{"formula": "a-InGaZnO₄ (cooling rate 3 K/ps)", "case": "O atom (bonded to 2 In and 1 Ga; 3.12 Å from the defect) at an O vacancy holding one H (charge -1; as H on metal; the missing O was bonded to 1 Ga and 2 Zn; nearest metals Ga at 1.8 Å, Zn at 2.0 Å, Zn at 2.7 Å, Ga at 3.0 Å and Ga at 3.3 Å)", "xc": "LAK on r2SCAN geometries", "remark": "such values missed their lab check; a learned potential made the glass; metals trap two of the electrons, and in HSE06 such forms are almost never as stable as charge +1; includes a lasting rearrangement of the glass", "¹⁷O quadrupole coupling C_Q (eQV_zz/h) [MHz]": 4.05}